Simulation summary

crystal; system; functional; remark; result
free-standing Hf0.5Zr0.5O2 slab (parent phase: polar orthorhombic Pca21, orientation: (101), cation layers: 12); polar axis c, Hf and Zr in alternate planes, with 1 × (OH⁻ added on the positive face and H⁺ added on the negative face) per 37 Å² cell; r2SCAN+rVV10; not checked against measurements; "mean bond length in cation plane 1 from the P+ surface 2.075 Å; mean bond length in cation plane 2 from the P+ surface 2.169 Å; mean bond length in cation plane 3 from the P+ surface 2.152 Å; mean bond length in cation plane 4 from the P+ surface 2.142 Å; mean bond length in cation plane 5 from the P+ surface 2.141 Å; mean bond length in cation plane 6 from the P+ surface 2.140 Å"
a free-standing (011) film of 4 cation layers cut from polar orthorhombic (Pca21) HfO2; polar axis c, with 3 H2O taken up on each face and 1 × (H⁺ taken off on the positive face and H⁺ added on the negative face) per 37 Å² cell; r2SCAN+rVV10; not checked against measurements; "mean bond length in cation plane 1 from the P+ surface 2.105 Å; mean bond length in cation plane 2 from the P+ surface 2.142 Å; mean bond length in cation plane 3 from the P+ surface 2.129 Å; mean bond length in cation plane 4 from the P+ surface 2.110 Å"
free-standing ZrO2 slab (parent phase: polar orthorhombic Pca21, orientation: (010), cation layers: 6); polar axis c, at -1.5% biaxial strain, bare; r2SCAN+rVV10; not checked against measurements; "average nearest-neighbour bond length in cation plane 1 counted inwards from the surface (mean of upper and lower faces) 2.089 Å; average nearest-neighbour bond length in cation plane 2 counted inwards from the surface (mean of upper and lower faces) 2.136 Å; average nearest-neighbour bond length in cation plane 3 counted inwards from the surface (mean of upper and lower faces) 2.143 Å"